Within PBE+D3(BJ), neutral O in an interstitial position in ordered W0.5Mo0.5Se2 (P-6m2) (24-atom cell, from the pure elements) is found to have an E_f of 0.9 eV.
Within r²SCAN+D3(BJ), a sheet of Sn2GeSe6 (C2/m) (1 layer) (remark: doubtful: it includes the strain energy of another functional's geometry) is found to have an E_f of -0.3 eV atom⁻¹.
The (001) surface of TiO2 (Pnma) (18.1 Å film) was studied in PBEsol+U (remark: doubtful: it includes the strain energy of another functional's geometry), where its surface energy equals 0.8 J/m^2. In the lab, TiO2 (rutile, P42/mnm) shows a mean surface energy of 2.2 J/m² (surface enthalpy).
the (001) TiW2 surface (C2/m) (9.0 Å film) was studied in r²SCAN+SOC, where its density of states within about 0.2 eV of the Fermi energy equals 0.895 states/eV per atom.
the (001) CrNb2CN2 surface (Immm) (18.4 Å film) was studied in DFT-PBEsol, where its surface energy equals 2.0 J/m^2.
LaYO3 (P3m1) was studied in PBE0@PBE, where its calculated Eg equals 6.7 eV.
Br substituting for Se (6-fold site) in a sheet of Sb4SSe2Te3 (1 in 4) was studied in DFT-HSE06 (remark: doubtful), where its calculated max. energy gap near EF equals 0.633 eV, its total magnetization of the cell equals 0.000 μB and its maximum spin magnetic moment on a single atom equals 0.000 μB.
Within DFT-PBE, the (11-20) surface of wurtzite InP (P63mc) (4.2 Å film) is found to have a CBM depth below vacuum of 3.5 eV. In experiments on InP (F-43m), the electron affinity is 4.4 eV (300 K).